Computed values

r2SCAN+rVV10 run on unsupported (100) thin film of β-phase (C2/m) Ga2O3 with a thickness of 6 cation layers, indices based on a 12.2 × 3.0 × 5.8 Å unit cell, 2×1 supercell, coverage of 2 NH3 per 35 Å² on each side (remark: not checked against measurements) finished: mean Bader charge on NH3 at the surface with no bonds to cations = 0.00 e, ⟨M–NH3⟩ bond length for surface NH3 on 1 metal center = 2.11 Å, average Bader charge of surface NH3 bonded to 1 cation = 0.11 e, mean bond length of surface oxygen with 3 cation neighbours = 1.96 Å, average Bader charge of 3-fold coordinated surface O = -1.30 e